| crystal | system | theory | remark | result |
|---|---|---|---|---|
| bare β-Si3N4(0001) | C atom (bonded to 3 H and C; C-C 1.54 Å; one of 3 alike) of intact adsorbed W(NtBu)2(NMe2)2, coverage 0.67 per nm² | r²SCAN+rVV10 | the surface is metastable, as it has a lower form; partly dissociated, with a bond stretched by over 18% | d(C–H) 1.09 Å; perpendicular height above the outermost heavy atom of the adsorbate-free substrate 4.6 Å |
| OH-terminated α-quartz SiO<sub>2</sub>(0001) with 9.7 OH nm⁻² as geminal silanols | C atom (in a molecule with no bond to the surface; bonded to 3 H and C; one of 2 alike) of intact adsorbed iPrOH, surface concentration Γ = 0.70 nm⁻² | r²SCAN+rVV10 | - | d(C–H) 1.09 Å; interatomic distance between bonded C atoms 1.51 Å; perpendicular height above the outermost heavy atom of the adsorbate-free substrate 3.0 Å |
| bare W(110) slab | C atom (bonded to 2 H and 2 C; C-C 1.51 to 1.52 Å) of intact adsorbed BuSH, surface concentration Γ = 0.88 nm⁻² | r²SCAN+rVV10 | at best metastable, as a reacted form is lower | d(C–H) 1.10 Å; perpendicular height above the outermost heavy atom of the adsorbate-free substrate 3.6 Å |
| clean anatase TiO<sub>2</sub>(101) surface | C atom (bonded to 2 H, C and Al, and to Ti of the surface) of intact adsorbed AlEt3, surface concentration Γ = 0.86 nm⁻² | r²SCAN+rVV10 | at best metastable, as a reacted form is lower | d(C–H) 1.10 Å; interatomic distance between bonded C atoms 1.54 Å; d(C–Al) 2.10 Å; r(C_ads–Ti_surf) 2.46 Å; perpendicular height above the outermost heavy atom of the adsorbate-free substrate 1.7 Å |
| hydroxylated m-HfO<sub>2</sub>(001) at a bridging OH coverage of 7.6 nm⁻² | C atom (in C11H24HfN3; bonded to H, 2 C and Hf; one of 5 alike) of reacted HfCp(NMe2)3 (turned into C11H24HfN3 (with H from the slab, on Hf and O)), surface concentration Γ = 0.95 nm⁻² | r²SCAN+rVV10 | other products may be lower | d(C–H) 1.07 Å; d<sub>min</sub>(C–C) 1.40 Å; d<sub>max</sub>(C–C) 1.41 Å; d(C–Hf) 2.68 Å; perpendicular height above the outermost heavy atom of the adsorbate-free substrate 4.3 Å |
| Ru(0001), with a full layer of H in fcc hollows | C atom (bonded to H and C, and to 2 Ru of the surface) of intact adsorbed C2H2, coverage 0.99 per nm² | r²SCAN+rVV10 | at best metastable, as a reacted form is lower; a bond of the surface opens | d(C–H) 1.09 Å; interatomic distance between bonded C atoms 1.39 Å; minimum adsorbate–substrate bond length d(C–Ru) 2.04 Å; longest adsorbate–surface C–Ru bond 2.20 Å; perpendicular height above the outermost heavy atom of the adsorbate-free substrate 1.8 Å |
| bare InAs(110) surface | C atom (in C2H6Al; bonded to 3 H and Al; C-Al 1.95 Å) of the adsorbed product of the step AlMe3 → AlMe2* + Me*, surface concentration Γ = 0.64 nm⁻² | r²SCAN+rVV10 | the product may have lower forms | d(C–H) 1.09 Å; perpendicular height above the outermost heavy atom of the adsorbate-free substrate 2.9 Å |
| bare Mo(110) slab | C atom (bonded to 3 H and Al) of intact adsorbed AlMeCl2, surface concentration Γ = 0.89 nm⁻² | r²SCAN+rVV10 | at best metastable, as a reacted form is lower | d(C–H) 1.09 Å; d(C–Al) 1.95 Å; perpendicular height above the outermost heavy atom of the adsorbate-free substrate 4.1 Å |
| bare Si0.5Ge0.5(100), with buckled dimers (p(2×2)) | C atom (bonded to 2 H, C and S) of intact adsorbed EtSH, coverage 0.82 per nm² | r²SCAN+rVV10 | one random arrangement of the alloy | d(C–H) 1.09 Å; interatomic distance between bonded C atoms 1.51 Å; d(C–S) 1.83 Å; perpendicular height above the outermost heavy atom of the adsorbate-free substrate 1.5 Å |
| hydroxylated wurtzite ZnO(0001) surface with 5.6 OH per nm² in bridge sites | C atom (in C6H16NSi; bonded to H, N and 2 C; one of 2 alike) of reacted SiH3(NiPr2) (split into C6H16NSi (on O) and H (on Zn)), surface concentration Γ = 0.92 nm⁻² | r²SCAN+rVV10 | the slab has an unscreened polarization field; other products may be lower | d(C–H) 1.10 Å; d(C–N) 1.48 Å; interatomic distance between bonded C atoms 1.53 Å; perpendicular height above the outermost heavy atom of the adsorbate-free substrate 3.0 Å |
| (0001) surface of AlN with three fluorine atoms for every four outermost aluminum atoms | C atom (bonded to H and 2 C) of intact adsorbed acetylacetone (enol), surface concentration Γ = 1.00 nm⁻² | r²SCAN+rVV10 | the slab has an unscreened polarization field; a bond of the surface opens | d(C–H) 1.08 Å; d<sub>min</sub>(C–C) 1.36 Å; d<sub>max</sub>(C–C) 1.42 Å; perpendicular height above the outermost heavy atom of the adsorbate-free substrate 1.8 Å |
| (2×1)-reconstructed Ge(100) surface with each dimer atom capped by one H | C atom (in CH3; bonded to 3 H, and to Ge of the surface) of reacted InMe3 (split into C2H6In (on Ge) and CH3 (on Ge)), surface concentration Γ = 0.78 nm⁻² | r²SCAN+rVV10 | other products may be lower | d(C–H) 1.09 Å; r(C_ads–Ge_surf) 1.98 Å; perpendicular height above the outermost heavy atom of the adsorbate-free substrate 1.8 Å |